First-principles data

Formula; Space group; System; Method; Result
trigonal ordered GaTe0.25Se0.75; P3m1; +1% uniaxial strain along [0001], other dimensions held; SevenNet-0+D3(BJ) (machine-learned potential); lowest q = 0 optical phonon frequency ν_opt (minus sign if imaginary) 17.24 cm⁻¹
2H-AlN; -; -1.5% biaxial strain in the (0001) plane; r²SCAN+rVV10; lowest q = 0 optical phonon frequency ν_opt (minus sign if imaginary) 243.3 cm⁻¹
omega-Ta; P6/mmm; -; GGA-PBEsol; lowest q = 0 optical phonon frequency ν_opt (minus sign if imaginary) -113.6 cm⁻¹
CdHgTe2; P3m1; at 1 GPa; Stillinger-Weber (force field); lowest q = 0 optical phonon frequency ν_opt (minus sign if imaginary) 45.45 cm⁻¹
orthorhombic strontium zirconium titanium oxide Sr3Zr2TiO9; Cmmm; -; SevenNet-0 (machine-learned potential); lowest q = 0 optical phonon frequency ν_opt (minus sign if imaginary) -221.1 cm⁻¹
orthorhombic lead hafnium zirconium oxide Pb3HfZr2O9; Cmmm; -; MACE-MPA-0 (machine-learned potential); lowest q = 0 optical phonon frequency ν_opt (minus sign if imaginary) -124.3 cm⁻¹
rocksalt PbSe; -; -2% biaxial strain in the (001) plane; GGA-PBEsol; lowest q = 0 optical phonon frequency ν_opt (minus sign if imaginary) 47.35 cm⁻¹
rhombohedral W3Mo4 intermetallic; R3m; -; EAM (force field); lowest q = 0 optical phonon frequency ν_opt (minus sign if imaginary) 140.6 cm⁻¹
W3MoS8; P-6m2; -2.25% biaxial strain in the (0001) plane; PBE+D3(BJ); "lowest q = 0 optical phonon frequency ν_opt (minus sign if imaginary) 21.58 cm⁻¹; direction-averaged optical dielectric constant 11.82"
rhombohedral GaInNSb; R3m; -; optB88-vdW; lowest q = 0 optical phonon frequency ν_opt (minus sign if imaginary) 53.18 cm⁻¹
tetragonal InBP2; P-4m2; -; GGA-PBE; lowest q = 0 optical phonon frequency ν_opt (minus sign if imaginary) 117.0 cm⁻¹
hexagonal titanium nitride TiN; P63/mmc; -; GGA-PBE; lowest q = 0 optical phonon frequency ν_opt (minus sign if imaginary) 232.7 cm⁻¹